Simulation summary

| Compound | Symmetry | System | Method | Mean distance from B to 4 Si neighbours (for the defect's B) [Å] | Net spin moment [μB] |
|---|---|---|---|---|---|
| 4H-SiC | P63mc | B_C–S_C center, 4H polytype, charge +1, Cs symmetry | r2SCAN | 1.902 | 0 |